compound	symmetry	system	theory	remark	result
Ce2GeCl2	P-3m1	at a pressure of 4 GPa	HSE06+D3(BJ)	-	largest on-site spin moment 0.977 Bohr magnetons
Ba2La2CuAgO8	Amm2	-	BEEF-vdW	-	N(E) within ~0.4 eV of EF 0.263 states/eV per atom
GeTiO3	P4mm	keeping the GeZrO3 lattice	HSE06	-	computed smallest valence-to-conduction band gap at the same k-point 4.046 eV; median of the energy distribution of optical transitions 7.701 eV
Mn3Fe6Ni4Pd2	P-1	-	PET-OMat-S (machine-learned potential)	-	arithmetic mean of the Voigt and Reuss shear moduli 75.25 GPa; aggregate Young's modulus Y (VRH) 182.1 GPa; Poisson's ratio (Voigt–Reuss–Hill average) 0.210; polycrystalline longitudinal sound velocity 4.769 km/s; polycrystalline shear wave velocity 2.889 km/s; Debye temperature (elastic) 419.5 K
LaPdCuZn	R3m	-0.5% (0001) biaxial strain	PBEsol	-	volume 19.3 Å3/atom
V9Cr4	R-3m	keeping the V9W4 lattice	PBEsol	-	N(E) within ~0.4 eV of EF 1.170 states/eV per atom; spin polarization ratio near the Fermi energy 0.38 %; largest on-site spin moment 0.395 Bohr magnetons
Li3MoO3Br3	R3	-	r2SCAN	doubtful	directional harmonic mean hole mass ⟨1/mh*⟩⁻¹ 0.748 m0
NaBiW2Se8	C2/m	-	PBEsol	-	volume 25.3 Å3/atom